Calculated properties

We ran harmonic transition-state theory on RPBE//rev-vdW-DF2 on the reaction CCHCHCHC* → CHCHCHC* + C* on Rh(111) precovered with 4.0 N per nm² (1.01 nm² cell) (remark: the layer rearranges into a higher form than its reference, and a lower one may exist) and found that its log10 of the backward rate constant in s⁻¹ (300 °C, per site at unit coverages) is 6.3.

We ran harmonic transition-state theory on optB88-vdW//rev-vdW-DF2 on the splitting of surface-bound Ta(CH₃)₂(NH)Cl₂ into surface-bound Ta(CH₃)(NH)Cl₂ and CH₃ on the nitrogen-terminated (101̄1) face of the epsilon phase of TaN (remark: the same calculation in rev-vdW-DF2 missed its lab check on barriers; a reactant or product has no intact minimum) and found that its log10 of the backward rate constant in s⁻¹ (300 °C, per site at unit coverages) is -4.7.

We ran harmonic transition-state theory on r2SCAN+rVV10//rev-vdW-DF2 on HCOOH* → CHOH* + O* on Mo(110) precovered with 5.3 Cl/nm² (supercell area of 1.12 nm²) (remark: the same calculation in rev-vdW-DF2 missed its lab check on clean surfaces' barriers; the barrier may be too high, as the path starts above the reactants' lowest state; the layer rearranges into a higher form than its reference, and a lower one may exist) and found that its log10 of the backward rate constant in s⁻¹ (300 °C, per site at unit coverages) is -0.8.

When the reaction of adsorbed NH₃ with adsorbed Cl to form adsorbed NH₂ and HCl on the Si-terminated (210) surface of TiSi (lattice constants b < c < a) is calculated with harmonic transition-state theory on rev-vdW-DF2 (remark: this method missed its lab check on barriers), the log10 of the backward rate constant in s⁻¹ (300 °C, per site at unit coverages) is 11.4.

We ran harmonic transition-state theory on RPBE//rev-vdW-DF2 on CH₃CH(CH₃)CH₃_ads → CH₃C(CH₃)CH₃_ads + H_ads on aluminum-terminated RuAl(100) and found that its log10 of the backward rate constant in s⁻¹ (300 °C, per site at unit coverages) is -0.4 and its log10 of the reaction probability per collision from the gas (300 °C) is -20.7.

When Ru(PF₃)₅(ads) → Ru(PF₃)₄(ads) + PF₃(ads) on N-covered Ru(0001), initial N coverage 3.8 atoms nm⁻² (supercell area of 1.59 nm²) is calculated with harmonic transition-state theory on r2SCAN+rVV10//rev-vdW-DF2 (remark: the same calculation in rev-vdW-DF2 missed its lab check on clean surfaces' barriers; an adsorbed state may be short-lived; the barrier may be too high, as the path starts above the reactants' lowest state; further bonds break past the saddle), the log10 of the backward rate constant in s⁻¹ (300 °C, per site at unit coverages) is -17.3.

When the reaction CH₃CHC(a) → CH₂CHC(a) + H(a) on PtSi(011), Si termination, b < a < c axis convention is calculated with harmonic transition-state theory on optB88-vdW//rev-vdW-DF2 (remark: the same calculation in rev-vdW-DF2 missed its lab check on barriers), the log10 of the backward rate constant in s⁻¹ (300 °C, per site at unit coverages) is 2.6.

When N₂H₄* + F* -> NH₂NH* + HF* on W (110) is calculated with harmonic transition-state theory on rev-vdW-DF2 (remark: this method missed its lab check on barriers), the log10 of the backward rate constant in s⁻¹ (300 °C, per site at unit coverages) is 8.2.

We ran harmonic transition-state theory on RPBE//rev-vdW-DF2 on the reaction Mo((CH3)3CNH)(NH)* → Mo((CH3)3CN)(NH)* + H* on Mo/N-terminated β-Mo2N(001) (remark: the program warned about an electronic state; the barrier may be too low, as DFT didn't follow the whole path) and found that its log10 of the backward rate constant in s⁻¹ (300 °C, per site at unit coverages) is 2.3.

When H₂O_ads + O_ads → 2 OH_ads over TaSi₂(101̄2) with Si termination is calculated with harmonic transition-state theory on rev-vdW-DF2 (remark: this method missed its lab check on barriers), the log10 of the backward rate constant in s⁻¹ (300 °C, per site at unit coverages) is 9.7.

When O–Si bond cleavage in adsorbed SiO, leaving O* and Si*, on Al₃Ti(110) with Al termination is calculated with harmonic transition-state theory on optB88-vdW//rev-vdW-DF2 (remark: the same calculation in rev-vdW-DF2 missed its lab check on barriers; no saddle, as the path falls straight to the products), the log10 of the backward rate constant in s⁻¹ (300 °C, per site at unit coverages) is 5.7 and the log10 of the reaction probability per collision from the gas (300 °C) is 0.0.

When the loss of one Cl atom from adsorbed AlHCl to the Ir(111) surface, leaving AlH* and Cl* is calculated with harmonic transition-state theory on r2SCAN+rVV10//rev-vdW-DF2 (remark: the same calculation in rev-vdW-DF2 missed its lab check on barriers; the barrier may be far too high, as the path may not begin at the reactant's lowest pose), the log10 of the backward rate constant in s⁻¹ (300 °C, per site at unit coverages) is 9.7.

When the reaction CHC* → CH* + C* on Al/Sc-terminated Al3Sc(111) precovered with 13.8 N per nm² (1.16 nm² cell) is calculated with harmonic transition-state theory on r2SCAN+rVV10//rev-vdW-DF2 (remark: the same calculation in rev-vdW-DF2 missed its lab check on clean surfaces' barriers; the surface itself rearranges; the layer rearranges into a higher form than its reference, and a lower one may exist; an adsorbed state may be short-lived; an adsorbed atom has sunk below the surface; the layer has a lower arrangement that the search missed; the barrier may be too high, as the path starts above the reactants' lowest state; counts from the reactant's rearranged layer; the top may be too high, as its layer is in a higher form than the reactant's; the layer is metastable), the log10 of the backward rate constant in s⁻¹ (300 °C, per site at unit coverages) is -5.7.

When Br atom transfer from adsorbed SiBrI to the Si-terminated (112) surface of tetragonal MoSi₂, leaving SiI* is calculated with harmonic transition-state theory on r2SCAN+rVV10//rev-vdW-DF2 (remark: the same calculation in rev-vdW-DF2 missed its lab check on barriers; the surface itself rearranges), the log10 of the backward rate constant in s⁻¹ (300 °C, per site at unit coverages) is 6.9.

When the reaction NH₃* + Br* → NH₂* + HBr* on Al-terminated γ-TiAl(110) is calculated with harmonic transition-state theory on r2SCAN+rVV10//rev-vdW-DF2 (remark: the same calculation in rev-vdW-DF2 missed its lab check on barriers; the slab's lower magnetic state isn't used), the log10 of the backward rate constant in s⁻¹ (300 °C, per site at unit coverages) is 8.2.

When the reaction Ti(cyclo[CCHCHCHCH])(Cp)* → Ti(Cp)* + cyclo[CCHCHCHCH]* on Si-terminated C54-TiSi2(111) is calculated with harmonic transition-state theory on rev-vdW-DF2 (remark: this method missed its lab check on barriers; the surface itself rearranges), the log10 of the backward rate constant in s⁻¹ (300 °C, per site at unit coverages) is 3.7.